Computed values

PET-OMAD-S (machine-learned potential) run on AgPtB (P-3m1), -1% uniaxial strain parallel to [11-20] finished: energy relative to the unstrained cell = -0.616 meV/atom, uniaxial stress, positive in tension = -0.611 GPa
PET-OMat-S (machine-learned potential) run on CrIr3 (Pm-3m), +0.75% shear strain between [110] and [001] finished: energy relative to the unstrained cell = 0.636 meV/atom, shear stress = 1.935 GPa
MACE-MPA-0 (machine-learned potential) run on ordered Sc2Te0.75Se2.25 (C2), under biaxial strain of +1.5% in the (010) plane finished: energy relative to the unstrained cell = 2.946 meV/atom, mean in-plane stress, positive in tension = 1.183 GPa
r²SCAN run on Ti2Cu3 (I4/mmm), shear strain of +2.25% between the [001] and [100] directions (remark: doubtful) finished: energy relative to the unstrained cell = 1.661 meV/atom, shear stress = 1.734 GPa
r2SCAN+D3(BJ)-ATM run on MoGe2 (P6_222), under biaxial strain of +1.5% in the (0001) plane finished: energy relative to the unstrained cell = 6.556 meV/atom, mean in-plane stress, positive in tension = 4.551 GPa
PET-OMat-S (machine-learned potential) run on Cu (Fm-3m), +3% uniaxial deformation along [001], cell otherwise fixed finished: energy relative to the unstrained cell = 5.578 meV/atom, uniaxial stress, positive in tension = 4.884 GPa
CHGNet 0.3.0+D3(BJ) (machine-learned potential) run on hexagonal GaS, +1.5% uniaxial strain parallel to [11-20] finished: energy relative to the unstrained cell = 1.010 meV/atom, uniaxial stress, positive in tension = 0.932 GPa
r²SCAN run on NaYCo4O8 (F-43m), under biaxial strain of -2% in the (001) plane finished: energy relative to the unstrained cell = 2.530 meV/atom, mean in-plane stress, positive in tension = -1.906 GPa
LDA run on TiCo4Pt (F-43m), under biaxial strain of -1.5% in the (111) plane finished: energy relative to the unstrained cell = 6.531 meV/atom, mean in-plane stress, positive in tension = -6.455 GPa
r²SCAN run on LiTlTiF6 (P312), +3% biaxial (0001) strain at constant perpendicular cell length finished: energy relative to the unstrained cell = 4.760 meV/atom, mean in-plane stress, positive in tension = 2.104 GPa
PBEsol run on ordered K0.5Na0.5SrCl3 (R3), under biaxial strain of -1.6% in the (10-10) plane finished: energy relative to the unstrained cell = 1.510 meV/atom, mean in-plane stress, positive in tension = -0.421 GPa
rigid-ion Morse (force field) run on ZnSiO3 (R32), -1.5% biaxial (0001) strain at constant perpendicular cell length finished: energy relative to the unstrained cell = 7.077 meV/atom, mean in-plane stress, positive in tension = -8.786 GPa
SevenNet-0 (machine-learned potential) run on CoPt4Ni3Si4 (Pm), +3% biaxial strain in the (001) plane finished: energy relative to the unstrained cell = 13.62 meV/atom, mean in-plane stress, positive in tension = 5.678 GPa
MEAM (force field) run on D022 VPt3 (I4/mmm), under biaxial strain of -1.2% in the (001) plane finished: energy relative to the unstrained cell = 4.952 meV/atom, mean in-plane stress, positive in tension = -4.535 GPa
GAM run on ordered Cs2Tl2Te2Se0.5S0.5 (P-1), under biaxial strain of -1.5% in the (001) plane finished: energy relative to the unstrained cell = 1.321 meV/atom, mean in-plane stress, positive in tension = -0.271 GPa
r²SCAN run on KNaBeGeCl6 (R3), +2% biaxial strain in the (0001) plane finished: energy relative to the unstrained cell = 1.212 meV/atom, mean in-plane stress, positive in tension = 0.369 GPa
r²SCAN run on tetragonal SrTiO3 (I4/mcm), +1.5% biaxial strain in the (110) plane finished: energy relative to the unstrained cell = 5.870 meV/atom, mean in-plane stress, positive in tension = 5.422 GPa
PET-MAD-S 1.6 (machine-learned potential) run on NbV4Rh (F-43m), +1.5% uniaxial strain along [001] finished: energy relative to the unstrained cell = 0.935 meV/atom, uniaxial stress, positive in tension = 1.490 GPa
r2SCAN+rVV10 run on Pb5GeO8 (P-1), +1% biaxial strain in the (001) plane finished: energy relative to the unstrained cell = 1.283 meV/atom, mean in-plane stress, positive in tension = 1.460 GPa
PET-OMAD-S (machine-learned potential) run on NiIr5 (Cmmm), under biaxial strain of +1% in the (001) plane finished: energy relative to the unstrained cell = 4.767 meV/atom, mean in-plane stress, positive in tension = 5.569 GPa
r²SCAN run on ordered Hf0.25Ti0.75O2 (Cm), under biaxial strain of -1% in the (100) plane finished: energy relative to the unstrained cell = 2.335 meV/atom, mean in-plane stress, positive in tension = -2.950 GPa
GFN1-xTB (tight binding) run on PdCu8 (I4/mmm), -1.2% uniaxial strain parallel to [001] finished: energy relative to the unstrained cell = 0.187 meV/atom, uniaxial stress, positive in tension = -0.359 GPa
SevenNet-l3i5 (machine-learned potential) run on Na4GaCl5 (C2/m), +2% biaxial (001) strain at constant perpendicular cell length finished: energy relative to the unstrained cell = 3.177 meV/atom, mean in-plane stress, positive in tension = 0.992 GPa
r²SCAN run on SrZrO3 (Cmcm), +5.4% shear strain between [100] and [001] finished: energy relative to the unstrained cell = 11.11 meV/atom, shear stress = 4.707 GPa